Simulation summary

| formula | space group | system | method | remark | result | expt. |
|---|---|---|---|---|---|---|
| Cu4Mn13Al11Te32 | P-4 | - | r2SCAN+rVV10 | - | ΔH_f -0.48 eV/atom | - |
| Ag2CdGeTe4 | I-4 | - | hybrid DFT (HSE06) | - | calculated min. direct gap 0.79 eV | - |
| CsCl3 | Pnma | - | HSE06+D3 | - | calculated VBM–CBM gap 4.16 eV | - |
| V2CH | P-3m1 | - | DFT (r2SCAN) | - | room-temperature resistivity 12.1 μΩ·cm | - |
| GeIrS | P21/c | - | TASK | - | calculated VBM–CBM gap 0.40 eV | - |
| sulvanite (Cu3VS4) | - | temperature: 300 | Boltzmann equation in the hybrid HSE06 | - | mean phonon thermal conductivity at 300 K from Boltzmann transport with the HSE06 hybrid functional 7.73 W/mK; κ_L along the lowest-κ direction at 300 K (HSE06, BTE) 7.73 W/mK; ratio of largest to smallest principal lattice thermal conductivity at 300 K from the phonon Boltzmann equation at the HSE06 level 1.00; mean relative phonon linewidth at 300 K (BTE, HSE06) 2.31 % | - |
| orthorhombic CaVO3 | Pnma | - | r2SCAN+U | - | wavenumber of the lowest optical phonon at the Γ point 139 1/cm | - |
| SrBe(CN2)2 | Pnma | - | HSE06, on the structure from r2SCAN+rVV10, of the electrons alone, at long wavelengths | - | birefringence Δn calculated with HSE06 0.439; n (HSE06) 1.803 | - |
| Si2OS3 | C2 | - | r2SCAN+D4 | - | B_0 34 GPa | - |
| PdIn | P6/mmm | - | r2SCAN+rVV10, from the Fermi surface | - | directionally averaged Drude plasma energy 5.57 eV | - |
| Ti5Ge3 | P63/mcm | - | DFT (r2SCAN) | - | E_p,mid/E_p,max of the three principal plasma energies 0.71; solar absorptivity of a planar surface 46 %; daylight transmittance at a film thickness of 10 nm 25 %; localised surface plasmon Q factor (−ε_1/ε_2) for 555 nm light 0.14; optical reflectance for 555 nm light 54 %; 555 nm reflectivity contrast between light polarizations 13 points | - |
| TlNdS2 | R-3m | carriers: electrons | PBEsol, with the gap widened to HSE06's | 4f levels left out | electronic dielectric constant with a scissor shift to the HSE06 band gap 6.6; total (electronic + ionic) dielectric constant with the gap shifted to that of HSE06 26.8 | - |
| Ba4Bi2Te | I-42d | (112) facet | r2SCAN+rVV10 | - | surface energy σ 0.59 J m-2 | - |
| Ho2NiGe6 | Amm2 | - | DFT (r2SCAN) | - | modulus of elasticity in shear 64 GPa; Young's modulus (Y) 157 GPa | - |
| AlBP2 | I-42d | - | hybrid DFT (HSE06) | - | hole Fermi surface complexity factor (HSE06) 2.3; minimum effective mass of holes over all directions at the HSE06 level 0.50 mₑ; HSE06-calculated hole mass m_h along the highest-mass direction 0.55 mₑ; minimum same-k energy spacing between the topmost valence band and the next near the valence band maximum in HSE06 0.01 eV; assured HSE06 complexity factor for holes 2.3; assured m*_DOS,h (HSE06) 0.94 mₑ | - |
| Na2Al2GeSb | P4mm | - | vdW-DF3-opt2 | - | calculated VBM–CBM gap 0.00 eV | - |
| Cu3TaTe4 | P-43m | temperature: 600, bands: hse06, carriers: electrons, doping: 19 | strained cells' stresses (r2SCAN+rVV10) | - | longitudinal elastic modulus (AMSET input) 72 GPa | - |
| FeWN2 | P63/mmc | - | DFT (r2SCAN) | - | atomic volume 9.8 Å³/atom | - |
| LuAlTeO6 | P312 | - | DFT (r2SCAN) | - | D_calc 6.82 g cm⁻³; signed distance to the hull of all other phases (positive above) -7 meV atom⁻¹; E_coh 5.60 eV/atom | - |
| NiPt3Si4 | P21/m | (10-2) facet, spin polarisation off | DFT (r2SCAN) | - | surface energy σ 1.52 J m-2 | - |
| Cu2WO4 | I41/amd | - | DFT (r2SCAN) | - | net magnetic moment μ 0.00 μB/atom | - |
| RbTcN2 | Cmce | - | DFT (r2SCAN) | - | D_calc 4.52 g cm⁻³; signed distance to the hull of all other phases (positive above) -64 meV atom⁻¹; E_coh 4.47 eV/atom; N(E_F) 0.15 per eV per atom | - |
| BePo | P63mc | temperature: 300, mass of: Po, mass: 127.6 | Boltzmann equation in r2SCAN, with Po's mass set to 127.6 | - | orientation-averaged phonon thermal conductivity at 300 K from the Boltzmann transport equation using r²SCAN and a modified mass for one element 72.10 W/mK; phonon thermal conductivity κ_ph in the highest-κ direction at 300 K, from the Boltzmann equation with r2SCAN and a modified mass for one element 72.32 W/mK; minimum over directions of the lattice thermal conductivity κ_l at 300 K from r2SCAN Boltzmann transport with mass substitution on one element 71.65 W/mK; ratio of κ_ph along the most conductive direction to that along the least conductive at 300 K with one element assigned a different mass (Boltzmann transport, r²SCAN meta-GGA) 1.01; isotopically pure average lattice thermal conductivity at 300 K (r2SCAN, BTE, one element's mass changed) 72.10 W/mK; mean relative phonon linewidth at 300 K (BTE, r2SCAN, one element's mass changed) 0.33 % | - |
| Na2CaTi3W3FeCo5As9 | P31m | (0001) facet, spin polarisation off | DFT (r2SCAN) | may be polar | surface energy σ 0.83 J m-2 | - |
| yttrium oxytungstate | P2/c | - | r2SCANh | - | ΔH_f -3.32 eV/atom | formation enthalpy = -2929 kJ/mol |
| Cu7Ni2Te12 | P-31m | - | r2SCAN+rVV10 | - | atomic volume 23.3 Å³/atom | - |
| Cs2Ag3In5Te10 | C2/c | temperature: 300 | Boltzmann equation in PET-MAD, on a structure that the potential relaxed and DFT didn't | - | direction-averaged lattice thermal conductivity at 300 K from the phonon BTE with a machine-learning interatomic potential 0.35 W/mK; highest principal lattice thermal conductivity at 300 K from the Peierls–Boltzmann equation with a machine-learned force field 0.45 W/mK; lattice thermal conductivity along the least conductive direction at 300 K (BTE, machine-learned potential) 0.22 W/mK; lattice thermal conductivity anisotropy ratio κ_max/κ_min at 300 K (BTE, machine-learned potential) 2.01; isotopically pure mean κ_L at 300 K (MLIP, BTE) 0.35 W/mK; average phonon broadening relative to mode frequency at 300 K from the BTE with a machine-learning force field 4.44 % | - |
| Sc6O5 | C2/m | - | DFT (r2SCAN) | - | r2SCAN superconducting gap anisotropy on the Fermi surface 29 %; clean-limit coherence length 27 nm; clean-limit London penetration depth (r2SCAN) 83 nm; electron–phonon coupling constant times mean square phonon energy in r2SCAN 740 meV²; ω_log (r2SCAN) 26.5 meV | - |
| LaAg4Cd7 | I-4 | - | DFT (r2SCAN) | - | atomic volume 21.3 Å³/atom | - |
| BiHgSe | P-3m1 | - | HSE06 with spin-orbit coupling | - | bandgap calculated using HSE06 with SOC 0.04 eV; topological gap (HSE06) 0.00 eV | - |
| Heusler Rh2MnSn | Fm-3m | - | DFT (r2SCAN) | - | D_calc 10.27 g cm⁻³; signed distance to the hull of all other phases (positive above) -59 meV atom⁻¹; N(E_F) 0.51 per eV per atom | - |
| MgZnNi3O8 | R-3m | - | r2SCAN+U | - | modulus of elasticity in shear 71 GPa; Young's modulus (Y) 177 GPa | - |